Simulation summary

AuGeAs (R3m) by optB86b-vdW -> magnetic moment 0.00 μB per atom
Ca2AcHF6 (Imm2) by r2SCAN -> energy above competing phases 50 meV/atom